Simulation summary

crystal	system	theory	remark	Ea for desorption of the gaseous product (Arrhenius, 250 °C) [eV]	log10 of the desorption rate constant of the gaseous product in s⁻¹ at 250 °C
amorphous SiO2 with 4.1 OH per nm²	reaction [C6H4N3]* + Hf(NMe2)4 → NMe2* + [C6H4N3]Hf(NMe2)3 (Hf(NMe2)4 = tetrakis(dimethylamido)hafnium) at a full inhibitor layer of benzotriazole (bound by benzotriazole + OH* → C6H4N3* + H2O; 2.1 per nm²), less one molecule per cell,, 1.45 nm² cell, gas at 10 Pa	transition-state theory on ωB97M-V//r2SCAN+rVV10	not checked against measurements; one patch of a glass that a learned potential made; the reference layer relaxed to a lower form; the slab has a lower form; with estimated vibrations	1.42	6.0